Simulation summary

[r2SCAN] intermetallic Sr2Ag4Zn5 (#69): plasma energy ħω_p = 5.09 eV, rms band velocity at the Fermi level = 6.44 ×10⁵ m/s, product of electrical resistivity ρ and carrier mean free path λ = 13.4 ×10⁻¹⁶ Ω m², smallest principal plasma frequency = 4.67 eV, largest principal plasma frequency = 5.72 eV, ρλ product along the best axis = 10.4 ×10⁻¹⁶ Ω m²
[r2SCAN] Nb2MnRu3 (P63/mmc): size of the Mn NMR quadrupolar coupling C_Q = 25.5 MHz, highest NQR transition frequency for Mn = 7.63 MHz, main component V_zz of the EFG tensor at Ru = -3.82 ×10²¹ V/m², η of the EFG at Ru = 0.00, size of the Ru NMR quadrupolar coupling C_Q = 42.5 MHz, highest NQR transition frequency for Ru = 12.7 MHz
[HSE06] scandium hafnium tantalum nitride Sc3Hf2TaN6 (#12): theoretical fundamental gap including spin–orbit effects = 0.00 eV
[r2SCAN] Fe2GeSi (#123): avg. Bader vol. (Fe) = 10.8 Å3, avg. Bader vol. (Ge) = 11.9 Å3, avg. Bader vol. (Si) = 10.2 Å3
[r2SCAN] YFeNiGe2 (I-4m2): plasma energy ħω_p = 2.50 eV, rms band velocity at the Fermi level = 2.56 ×10⁵ m/s, product of electrical resistivity ρ and carrier mean free path λ = 20.8 ×10⁻¹⁶ Ω m², smallest principal plasma frequency = 2.28 eV, largest principal plasma frequency = 2.60 eV, ρλ product along the best axis = 19.0 ×10⁻¹⁶ Ω m²
[r2SCAN] strontium rhodium germanide SrRhGe2 (#63): bulk resistivity times mean free path along the axis where the product is largest = 28.6 ×10⁻¹⁶ Ω m²
[r2SCAN] lanthanum gallium oxide La3GaO6 (#36): electron m* (∥ a) = 0.63 mₑ, electron effective mass along b = 0.72 mₑ, effective electron mass in the c direction = 0.85 mₑ
[r2SCAN] intermetallic Sr2Pd15Au2 (#166): bulk resistivity times mean free path along the axis where the product is largest = 19.2 ×10⁻¹⁶ Ω m²
[HSE06] Ba3YAl2O8 (P2/c): largest magnitude of the magnetisation integrated over one O-centred atomic sphere = 0.42 μ_B
[r2SCAN] Sr3Ag2Au (Cmmm): N(E_F) including spin-orbit coupling = 0.73 per eV per atom
[r²SCAN+U+rVV10] CsKFe2Br8 (P-1): Néel transition temperature = 24 K, mean-field ordering temperature = 32 K, paramagnetic Curie–Weiss temperature = -17 K, spin-wave bandwidth = 4.1 meV, maximum magnon velocity = 1.9 km s⁻¹, slowest magnon speed = 1.4 km s⁻¹
[r2SCAN] Mg3RhIn3Ge2 (P-62m): formation enthalpy = -0.25 eV atom⁻¹